Simulation summary

DFT (PBEsol) gives Pt2YMg in Fm-3m a bulk modulus B_0 of 121 GPa.
hybrid DFT (HSE06) predicts that Ir2AuZn3 in P2/m has a bulk modulus B_0 of 191 GPa.